NaCl-type ScBi / DFT-PBEsol / electronic density of states near the Fermi level (within about 0.2 eV) 0.197 states/eV per atom / mean Fermi speed 6.487 10⁵ m/s
LiAg2 (P-3m1), (0001) surface, 13.7 Å film / RPBE / electronic density of states near the Fermi level (within about 0.2 eV) 0.305 states/eV per atom